DFT results

La3Sn7 deposited on GaN(10-10) was studied in r2SCAN, where its interfacial energy σ equals 0.86 J m-2.
Within r2SCAN, a-Al2O3 with a crystalline Hf3AlC4 metal gate, with 2 interfacial O atoms per nm² (remark: a learned potential made the glass; this method failed its lab check) is found to have an effective work function (EWF) of 3.511 eV.
Within r2SCAN+rVV10, R-3m Ge4As2Te7(0001) on Fd-3m MgSc2S4(110) is found to have an ideal work of separation (W_sep) of 0.33 J m-2, a shortest interatomic distance across the interface of 2.95 Å and an interface dipole Δ of -0.16 eV.
Te in place of Ge or Si at the interface of Si0.5Ge0.5 on Si(111) (1.95×10¹⁴ per cm²) was studied in r2SCAN (remark: the alloy is an ordered stand-in), where its ΔE vs. main interface site (Si site, Si interior) equals 0.04 eV, its E(Si site, 6th atomic layer of Si) − E(main interface site) equals 0.04 eV, its energy change on moving the impurity from the main interface site to a substitutional site in the third atomic layer of Si equals 0.04 eV, its substitutional impurity energy in the second atomic plane of silicon, referenced to the principal interface site equals 0.00 eV, its energy with respect to the main interfacial site when replacing Si in the first atomic layer of silicon equals 0.05 eV and its dopant energy on the Ge sublattice deep inside Si0.5Ge0.5, relative to the primary interface site equals 0.13 eV.
Cl_i at the Si/Si0.75Ge0.25(001) heterointerface (sheet concentration of 0.83×10¹⁴ atoms/cm²) was studied in r2SCAN (remark: the alloy is an ordered stand-in), where its interfacial segregation energy relative to bulk Si0.75Ge0.25 equals -0.04 eV and its segregation energy from bulk Si equals -0.06 eV.
fluorite-type NiSi2(110) grown on orthorhombic AlGaN2(100) [wurtzite (11-20)] was studied in r2SCAN+rVV10 (remark: this method failed a lab check: work of separation), where its ideal work of separation (W_sep) equals 2.13 J m-2.
GdSi deposited on Si(110), with Ti segregated at the interface was studied in r2SCAN with HSE06 band edges (remark: this method failed its lab check; 4f levels left out), where its Φ_Bn equals 0.30 eV and its Φ_Bp equals 0.82 eV.
CrB deposited on Ga2AsP(001) was studied in r2SCAN, where its interfacial energy σ equals 2.25 J m-2.
Within r2SCAN, crystalline Ag3Os on amorphous ZrO2 with 2 O/nm² between them (remark: a learned potential made the glass) is found to have a Φ_m,vac (separated metal slab) of 5.290 eV and an unrelaxed work of separation of 2.121 J m-2.
a tetragonal Zr5Te4(110) contact to perovskite GdGaO3(001) was studied in r2SCAN+rVV10 with HSE06 band edges (remark: this method failed a lab check: a barrier's change between two metals on one substrate; 4f levels left out), where its Φ_Bn equals 1.64 eV and its Φ_Bp equals 4.18 eV.
Within r2SCAN+rVV10 with HSE06 band edges, I4/mmm WSi2(110) on R-3m KDyS2(10-14) (remark: this method failed a lab check: a barrier's change between two metals on one substrate; 4f levels left out) is found to have a Φ_Bn of 1.05 eV and a Φ_Bp of 2.12 eV.
I41/amd ZrSiO4(110) on P63/mmc BaAgP(10-10) was studied in r2SCAN+rVV10 with HSE06 band edges, where its valence band discontinuity ΔE_v (positive if higher in ZrSiO4) equals -5.15 eV and its conduction band discontinuity ΔE_c (positive if higher in ZrSiO4) equals 0.61 eV.